{"compound": "Zn2PbS3", "space_group": "P-3m1", "method": "SCAN", "remark": "doubtful: the gap is so narrow that the bands may be inverted", "hole effective mass (harmonic mean over directions) [m_0]": 0.402}
{"compound": "Sc2TiIn", "space_group": "P4/mmm", "method": "GGA-PBEsol", "remark": "without LO-TO splitting", "highest phonon wavenumber at q = 0 (without LO–TO splitting) [1/cm]": 236}
{"compound": "InTlF6", "space_group": "R-3", "system": "on the lattice of InRhF6", "method": "N12-SX", "computed minimum vertical band gap [eV]": 4.787}
{"compound": "Hg2Be3Se3Te2", "space_group": "Cm", "system": "+2% uniaxial strain along [010]", "method": "GGA-PBEsol", "mean atomic volume [Å3/atom]": 23.4}
{"compound": "Pt5Rh2Al7", "space_group": "Cmmm", "method": "BLYP", "DOS near EF (about ±0.4 eV) [states/eV per atom]": 0.396}
{"compound": "Sn4C2AsSe", "space_group": "P-6m2", "method": "MACE-MPA-0 (machine-learned potential)", "mean atomic volume [Å3/atom]": 18.4}
{"compound": "Y4BSeS2", "space_group": "Imma", "system": "Imma order with 62% unlike pairs", "method": "r2SCAN+SOC", "remark": "doubtful: it includes the strain energy of another functional's geometry", "configurational energy (Cmmm ordering taken as zero) [meV/atom]": 99.91}
{"compound": "Ta2InSe2S2", "space_group": "Imm2", "method": "GGA-PBEsol", "DOS near EF (about ±0.4 eV) [states/eV per atom]": 0.430}
{"compound": "MnPdNi", "space_group": "C2/m", "method": "GGA-PBEsol", "DOS near EF (about ±0.2 eV) [states/eV per atom]": 0.897, "spin polarization near the Fermi level [%]": -3.36, "maximum atom-resolved spin moment [μB]": 3.484}
{"compound": "Ag2HgSnS2Se2", "space_group": "Fmm2", "method": "r²SCAN", "E_onset (α = 10 μm⁻¹) [eV]": 1.559, "reflectance R at λ = 589 nm [%]": 25.21, "refractive index at a wavelength of 589 nm": 2.781, "refractive index at a wavelength of 193 nm": 2.104, "extinction coefficient at 193 nm": 1.671}
{"compound": "Mg2SnHg2S5", "space_group": "R3m", "system": "at 12 GPa", "method": "r²SCAN", "relative volume change [%]": -11.59}
{"compound": "SnZrBr6", "space_group": "C2/m", "method": "r2SCAN+D3(BJ)", "G_VRH [GPa]": 10.00, "Hill-averaged Young's modulus [GPa]": 25.42, "VRH Poisson's ratio": 0.271}
{"compound": "Ti3VCrN5", "space_group": "R3m", "method": "MGGAC", "magnetization M [μ_B/atom]": 0.33}
{"compound": "Zn4S2SeTe", "space_group": "Ama2", "method": "PET-OMAD-S (machine-learned potential)", "polycrystalline transverse sound velocity [km/s]": 2.359, "elastic Debye temperature θD [K]": 279.9}
{"compound": "orthorhombic MoF6", "system": "+1.5% uniaxial strain along [001]", "method": "M05-2X", "computed minimum vertical band gap [eV]": 9.641}
{"compound": "Ni2Ge2TeSe", "space_group": "P2_1", "system": "on the lattice of Pt2Ge2TeSe", "method": "r²SCAN", "DOS near EF (about ±0.4 eV) [states/eV per atom]": 0.382}
{"compound": "C2HgN2Se2", "space_group": "P2_1/c", "method": "r²SCAN", "remark": "doubtful: it includes the strain energy of another functional's geometry", "enthalpy of formation [eV per atom]": 0.34}
{"compound": "Sr3Pb5O8", "space_group": "I4mm", "method": "SevenNet-l3i5 (machine-learned potential)", "mean atomic volume [Å3/atom]": 20.0}
{"compound": "Rb2TlLuCl6", "space_group": "P4/mmm", "method": "PET-OMat-S (machine-learned potential)", "remark": "without LO-TO splitting", "highest phonon wavenumber at q = 0 (without LO–TO splitting) [1/cm]": 279}
{"compound": "Ir5Ni", "space_group": "Cmmm", "method": "SevenNet-0 (machine-learned potential)", "remark": "without LO-TO splitting", "highest phonon wavenumber at q = 0 (without LO–TO splitting) [1/cm]": 186}
{"compound": "Cu4STe3", "space_group": "P4mm", "method": "TPSS", "DOS near EF (about ±0.2 eV) [states/eV per atom]": 0.572}
{"compound": "La3LuSc2O9", "space_group": "P3m1", "system": "-2% biaxial strain in the (0001) plane", "method": "GGA-PBEsol", "effective mass of electrons [m_0]": 1.76}
{"compound": "Mn3Sn2", "space_group": "Pnma", "system": "-0.75% biaxial strain in the (001) plane", "method": "HSE", "magnetization M [μ_B/atom]": 2.50}
{"compound": "Sc2GaSb", "space_group": "Cmcm", "system": "-2.4% uniaxial strain along [001]", "method": "HSEsol", "mean atomic volume [Å3/atom]": 21.9}